intermetallic Fe<sub>2</sub>PdMn [P3m1], +1% biaxial strain in the (0001) plane by DFT (r2SCAN) (remark: not the ground state) -> density of states within about 0.2 eV of the Fermi level 0.873 states/eV per atom, mean Fermi velocity 2.817 10⁵ m/s, spin polarisation near the Fermi level -66.20 %, largest spin moment on one atom 3.409 μB
Al4Se3S [P3m1], +1.5% biaxial strain in the (0001) plane by PBE+D3(BJ) -> strain normal to the (0001) plane -0.846 %